1. bare Cu(111) vs. GaN(0001), surface Ga atoms ¾ OH-capped and ¼ H2O-capped, initial uptake of HfCl4 with no inhibitor, p_precursor = 10 Pa: transition-state theory on optB88-vdW//r²SCAN+rVV10 (no better than guessing on published processes) (remark: r2SCAN+rVV10 missed its lab check on sticking probabilities; first steps on ideal surfaces, not a film's selectivity; the limits are for a further step that takes 1 s or no time; the slab has a lower form; this approach missed its lab check on selectivity; uptake on GaN may be too high) minimum log10 ratio of the uptake rate on Cu(111) to that on GaN at 150 °C -8.1, minimum log10 ratio of the uptake rate on Cu(111) to that on GaN at 250 °C -9.6, minimum log10 ratio of the uptake rate on Cu(111) to that on GaN at 350 °C -10.6, log10(uptake rate on Cu(111) / uptake rate on GaN) at 150 °C, upper limit 0.0, log10(uptake rate on Cu(111) / uptake rate on GaN) at 250 °C, upper limit 0.0, log10(uptake rate on Cu(111) / uptake rate on GaN) at 350 °C, upper limit 0.0